| compound | space group | theory | mean distance d_avg of the 14 nearest atoms from the W site [angstrom] |
|---|---|---|---|
| TiWGe2Si2 | C2 | PBEsol | 2.856 |